DFT results

Formula; Case; Method; Remark; Segregation energy at the most favorable segregation site, referenced to the lowest-energy bulk Ir site (negative means segregation is favorable) [eV]
Cl at the Σ9 (114)[1-10] symmetric tilt grain boundary in fcc Ir; 0.8 solute atoms per nm²; GGA-PBEsol; "the same calculation in r2SCAN missed its lab check; a lower structure may exist"; -2.08